| formula | space group | case | theory | remark | result |
|---|---|---|---|---|---|
| strontium calcium zirconium oxide Sr$_{2}$CaZr$_{3}$O$_{9}$ | P4/mmm | (110) surface, atoms: as cut, against: water | band alignment (HSE06, as a correction to r²SCAN+rVV10) | - | height of the HSE06 conduction band edge above the water reduction level at pH 7 -0.35 eV; E(O₂/H₂O) − E$_{V}$ (HSE06, pH 7) 4.00 eV; min(HER margin, OER margin) at pH = 7 from HSE06 -0.35 eV |
| Cu$_{2}$HgSiSeS$_{3}$(110) surface | Cm | - | band alignment (HSE06, as a correction to r²SCAN+rVV10) | about 0.4 eV less on a face of like energy; a learned potential puts a cut that couldn't be used 0.12 J/m² lower | height of the HSE06 conduction band edge above the water reduction level at pH 7 -0.09 eV; lesser of the H₂ and O₂ evolution margins in neutral water at the lowest-energy facet with the HSE06 hybrid functional -0.09 eV |
| Ca5In2Sb6 | Pbam | (010) surface, against: water | band alignment (HSE06, as a correction to r²SCAN+rVV10) | - | height of the HSE06 conduction band edge above the water reduction level at pH 7 1.45 eV; E(O₂/H₂O) − E$_{V}$ (HSE06, pH 7) -2.11 eV; min(HER margin, OER margin) at pH = 7 from HSE06 -2.11 eV |
| spinel Y2CdS4 | Fd-3m | (100) surface | band alignment (HSE06, as a correction to r²SCAN+rVV10) | - | height of the HSE06 conduction band edge above the water reduction level at pH 7 -0.16 eV; E(O₂/H₂O) − E$_{V}$ (HSE06, pH 7) 1.03 eV; lesser of the H₂ and O₂ evolution margins in neutral water at the lowest-energy facet with the HSE06 hybrid functional -0.16 eV |
| potassium cadmium oxide K$_{2}$CdO$_{2}$ | Pbcn | (100) surface | band alignment (HSE06, as a correction to r²SCAN+rVV10) | - | height of the HSE06 conduction band edge above the water reduction level at pH 7 3.08 eV; E(O₂/H₂O) − E$_{V}$ (HSE06, pH 7) -1.52 eV; lesser of the H₂ and O₂ evolution margins in neutral water at the lowest-energy facet with the HSE06 hybrid functional -1.52 eV |
| Mg2CdTe3 | Cc | (010) surface | band alignment (HSE06, as a correction to r²SCAN+rVV10) | - | height of the HSE06 conduction band edge above the water reduction level at pH 7 0.71 eV; E(O₂/H₂O) − E$_{V}$ (HSE06, pH 7) 0.93 eV; lesser of the H₂ and O₂ evolution margins in neutral water at the lowest-energy facet with the HSE06 hybrid functional 0.71 eV |
| Cs$_{2}$NaAsBr$_{6}$(111) surface | Fm$\bar{3}$m | - | band alignment (HSE06, as a correction to r²SCAN+rVV10) | about 1.0 eV less on a face of like energy | height of the HSE06 conduction band edge above the water reduction level at pH 7 1.59 eV |
| CuGa$_{3}$As$_{2}$Te$_{2}$(001) surface | P$\bar{4}$m2 | - | band alignment (HSE06, as a correction to r²SCAN+rVV10) | - | height of the HSE06 conduction band edge above the water reduction level at pH 7 0.33 eV; E(O₂/H₂O) − E$_{V}$ (HSE06, pH 7) -0.48 eV; lesser of the H₂ and O₂ evolution margins in neutral water at the lowest-energy facet with the HSE06 hybrid functional -0.48 eV |
| copper mercury aluminum selenide CuHg$_{2}$AlSe$_{4}$ | I$\bar{4}$2m | (102) surface, against: water | band alignment (HSE06, as a correction to r²SCAN+rVV10) | - | height of the HSE06 conduction band edge above the water reduction level at pH 7 -0.87 eV; E(O₂/H₂O) − E$_{V}$ (HSE06, pH 7) 0.52 eV; min(HER margin, OER margin) at pH = 7 from HSE06 -0.87 eV |
| magnesium mercury telluride MgHg$_{2}$Te$_{3}$ | Cc | (010) surface | band alignment (HSE06, as a correction to r²SCAN+rVV10) | - | height of the HSE06 conduction band edge above the water reduction level at pH 7 -0.57 eV; E(O₂/H₂O) − E$_{V}$ (HSE06, pH 7) 0.39 eV; lesser of the H₂ and O₂ evolution margins in neutral water at the lowest-energy facet with the HSE06 hybrid functional -0.57 eV |
| AgInTe2 | I-42d | (110) surface, atoms: as cut, against: water | band alignment (HSE06, as a correction to r²SCAN+rVV10) | - | height of the HSE06 conduction band edge above the water reduction level at pH 7 -0.15 eV; E(O₂/H₂O) − E$_{V}$ (HSE06, pH 7) -0.10 eV; min(HER margin, OER margin) at pH = 7 from HSE06 -0.15 eV |
| MoTeSe | P-3m1 | (0001) surface | band alignment (HSE06, as a correction to r²SCAN+rVV10) | - | height of the HSE06 conduction band edge above the water reduction level at pH 7 -0.40 eV; E(O₂/H₂O) − E$_{V}$ (HSE06, pH 7) -0.17 eV; lesser of the H₂ and O₂ evolution margins in neutral water at the lowest-energy facet with the HSE06 hybrid functional -0.40 eV |
| Ag$_{2}$Ga$_{2}$TeSe$_{3}$(001) surface | C2 | - | band alignment (HSE06, as a correction to r²SCAN+rVV10) | - | height of the HSE06 conduction band edge above the water reduction level at pH 7 -0.36 eV; E(O₂/H₂O) − E$_{V}$ (HSE06, pH 7) 0.50 eV; lesser of the H₂ and O₂ evolution margins in neutral water at the lowest-energy facet with the HSE06 hybrid functional -0.36 eV |
| SmOI | P4/nmm | (001) surface | band alignment (HSE06, as a correction to r²SCAN+rVV10) | - | height of the HSE06 conduction band edge above the water reduction level at pH 7 1.67 eV; E(O₂/H₂O) − E$_{V}$ (HSE06, pH 7) 1.66 eV; lesser of the H₂ and O₂ evolution margins in neutral water at the lowest-energy facet with the HSE06 hybrid functional 1.66 eV |
| gallium aluminum phosphide GaAlP$_{2}$ | P$\bar{4}$m2 | (100) surface | band alignment (HSE06, as a correction to r²SCAN+rVV10) | - | height of the HSE06 conduction band edge above the water reduction level at pH 7 0.29 eV; E(O₂/H₂O) − E$_{V}$ (HSE06, pH 7) 0.70 eV; lesser of the H₂ and O₂ evolution margins in neutral water at the lowest-energy facet with the HSE06 hybrid functional 0.29 eV |
| ilmenite-type CdGeO$_{3}$(01$\bar{1}$2) surface | - | against: water | band alignment (HSE06, as a correction to r²SCAN+rVV10) | - | height of the HSE06 conduction band edge above the water reduction level at pH 7 -0.25 eV; E(O₂/H₂O) − E$_{V}$ (HSE06, pH 7) 2.45 eV; min(HER margin, OER margin) at pH = 7 from HSE06 -0.25 eV |
| ZnAlSbTe | R3m | (11-20) surface | band alignment (HSE06, as a correction to r²SCAN+rVV10) | - | height of the HSE06 conduction band edge above the water reduction level at pH 7 0.74 eV; E(O₂/H₂O) − E$_{V}$ (HSE06, pH 7) 0.09 eV; lesser of the H₂ and O₂ evolution margins in neutral water at the lowest-energy facet with the HSE06 hybrid functional 0.09 eV |
| Bi2WO6 | C2/m | (20-1) surface | band alignment (HSE06, as a correction to r²SCAN+rVV10) | - | height of the HSE06 conduction band edge above the water reduction level at pH 7 -0.11 eV; E(O₂/H₂O) − E$_{V}$ (HSE06, pH 7) 2.11 eV; lesser of the H₂ and O₂ evolution margins in neutral water at the lowest-energy facet with the HSE06 hybrid functional -0.11 eV |
| Cu$_{2}$Al$_{2}$TeS$_{3}$(001) surface | C2 | - | band alignment (HSE06, as a correction to r²SCAN+rVV10) | - | height of the HSE06 conduction band edge above the water reduction level at pH 7 0.34 eV; E(O₂/H₂O) − E$_{V}$ (HSE06, pH 7) 0.81 eV; lesser of the H₂ and O₂ evolution margins in neutral water at the lowest-energy facet with the HSE06 hybrid functional 0.34 eV |
| zinc-blende GaP | F-43m | (110) surface | band alignment (HSE06, as a correction to r²SCAN+rVV10) | - | height of the HSE06 conduction band edge above the water reduction level at pH 7 0.52 eV; E(O₂/H₂O) − E$_{V}$ (HSE06, pH 7) 0.47 eV; lesser of the H₂ and O₂ evolution margins in neutral water at the lowest-energy facet with the HSE06 hybrid functional 0.47 eV |
| cesium potassium tin oxide CsKSn$_{2}$O$_{3}$ | R$\bar{3}$m | (0001) surface | band alignment (HSE06, as a correction to r²SCAN+rVV10) | the crystal distorts in a learned potential | height of the HSE06 conduction band edge above the water reduction level at pH 7 3.03 eV; E(O₂/H₂O) − E$_{V}$ (HSE06, pH 7) -2.61 eV; lesser of the H₂ and O₂ evolution margins in neutral water at the lowest-energy facet with the HSE06 hybrid functional -2.61 eV |
| ZnGaAsS(120) surface | Pca2$_{1}$ | against: water | band alignment (HSE06, as a correction to r²SCAN+rVV10) | - | height of the HSE06 conduction band edge above the water reduction level at pH 7 0.67 eV; E(O₂/H₂O) − E$_{V}$ (HSE06, pH 7) 0.59 eV; min(HER margin, OER margin) at pH = 7 from HSE06 0.59 eV |
| molybdenum selenide MoSe$_{2}$ | P6$_{3}$/mmc | (0001) surface | band alignment (HSE06, as a correction to r²SCAN+rVV10) | - | height of the HSE06 conduction band edge above the water reduction level at pH 7 0.00 eV; E(O₂/H₂O) − E$_{V}$ (HSE06, pH 7) -0.10 eV; lesser of the H₂ and O₂ evolution margins in neutral water at the lowest-energy facet with the HSE06 hybrid functional -0.10 eV |
| zinc blende AlAs(110) surface | - | - | band alignment (HSE06, as a correction to r²SCAN+rVV10) | - | height of the HSE06 conduction band edge above the water reduction level at pH 7 0.32 eV; E(O₂/H₂O) − E$_{V}$ (HSE06, pH 7) 0.53 eV; lesser of the H₂ and O₂ evolution margins in neutral water at the lowest-energy facet with the HSE06 hybrid functional 0.32 eV |
| ilmenite-type ZnTiO$_{3}$(01$\bar{1}$2) surface | - | against: water | band alignment (HSE06, as a correction to r²SCAN+rVV10) | - | height of the HSE06 conduction band edge above the water reduction level at pH 7 1.17 eV; E(O₂/H₂O) − E$_{V}$ (HSE06, pH 7) 2.38 eV; min(HER margin, OER margin) at pH = 7 from HSE06 1.17 eV |
| neodymium sulfide Nd$_{2}$S$_{3}$ | Pnma | (100) surface | band alignment (HSE06, as a correction to r²SCAN+rVV10) | - | height of the HSE06 conduction band edge above the water reduction level at pH 7 -1.13 eV; E(O₂/H₂O) − E$_{V}$ (HSE06, pH 7) 1.28 eV; lesser of the H₂ and O₂ evolution margins in neutral water at the lowest-energy facet with the HSE06 hybrid functional -1.13 eV |
| CdGaSbS(010) surface | Pca2$_{1}$ | against: water | band alignment (HSE06, as a correction to r²SCAN+rVV10) | - | height of the HSE06 conduction band edge above the water reduction level at pH 7 0.24 eV; E(O₂/H₂O) − E$_{V}$ (HSE06, pH 7) -0.06 eV; lesser of the H₂ and O₂ evolution margins in neutral water at the lowest-energy facet with the HSE06 hybrid functional -0.06 eV |
| chalcopyrite AgAlTe$_{2}$(110) surface | - | - | band alignment (HSE06, as a correction to r²SCAN+rVV10) | - | height of the HSE06 conduction band edge above the water reduction level at pH 7 0.70 eV; E(O₂/H₂O) − E$_{V}$ (HSE06, pH 7) 0.38 eV; lesser of the H₂ and O₂ evolution margins in neutral water at the lowest-energy facet with the HSE06 hybrid functional 0.38 eV |
| stannite Cu$_{2}$CdSiTe$_{4}$(102) surface | I$\bar{4}$2m | against: water | band alignment (HSE06, as a correction to r²SCAN+rVV10) | - | height of the HSE06 conduction band edge above the water reduction level at pH 7 0.00 eV; E(O₂/H₂O) − E$_{V}$ (HSE06, pH 7) 0.05 eV; min(HER margin, OER margin) at pH = 7 from HSE06 0.00 eV |
| CdAlAsSe(010) surface | Pca2$_{1}$ | against: water | band alignment (HSE06, as a correction to r²SCAN+rVV10) | - | height of the HSE06 conduction band edge above the water reduction level at pH 7 0.64 eV; E(O₂/H₂O) − E$_{V}$ (HSE06, pH 7) 0.39 eV; lesser of the H₂ and O₂ evolution margins in neutral water at the lowest-energy facet with the HSE06 hybrid functional 0.39 eV |
| KNdCdTe3 | Cmcm | (010) surface | band alignment (HSE06, as a correction to r²SCAN+rVV10) | - | height of the HSE06 conduction band edge above the water reduction level at pH 7 1.96 eV; E(O₂/H₂O) − E$_{V}$ (HSE06, pH 7) -1.30 eV; lesser of the H₂ and O₂ evolution margins in neutral water at the lowest-energy facet with the HSE06 hybrid functional -1.30 eV |
| MgCd3Te4 | P-43m | (110) surface, against: water | band alignment (HSE06, as a correction to r²SCAN+rVV10) | - | height of the HSE06 conduction band edge above the water reduction level at pH 7 0.09 eV; E(O₂/H₂O) − E$_{V}$ (HSE06, pH 7) 0.67 eV; min(HER margin, OER margin) at pH = 7 from HSE06 0.09 eV |